Computed values

TlSrLaWO$_6$ (space group F$\bar{4}$3m) by revPBE => harmonic average of the effective mass of holes over crystal directions 0.998 mₑ
PbCdSSe (space group P3m1) by LDA => harmonic average of the effective mass of holes over crystal directions 0.628 mₑ